Calculations on the (110) Mn3NNi antiperovskite surface (outermost layer a half layer of Mn, subsurface MnNiN) with r²SCAN yield an outer atoms move out from slab middle (Mn) of -0.36 Å.
With r2SCAN with HSE06 band edges, we obtain for Zn substituting for Sc (Zn_Sc) in Sc2Se3 (Fddd) (site 16g at 0.12 0.12 0.04, in the growth that favours it most) a formation energy with Fermi level in mid gap of 0.84 eV.
Calculations on the (011) O3V2 surface (Iba2) (outermost layer VO2, subsurface V2O2 and, on the other side, outermost layer O, subsurface VO, O and 2 V) with r2SCAN+U yield a mean surface energy of 1.42 J/m², a filled surface states above valence top of 0.21 eV and a mean tensile surface stress averaged over directions of 1.2 N/m.
Calculations on the (100) surface of NdRh2P2 (P4/nmm) (ending in NdRh2P2 over NdRh2P2) with r²SCAN yield a work function of 4.02 eV.